gold [#229]
functional: DFT-r2SCAN
ρ: 18.52 g/cm^3
average distance from each atom to its closest neighbor: 2.842 angstrom
a: 3.281 angstrom
shortest distance between gold and a neighbouring atom: 2.842 angstrom
lab value: Au (Fm-3m): density = 19.3 g/cm³ (pure)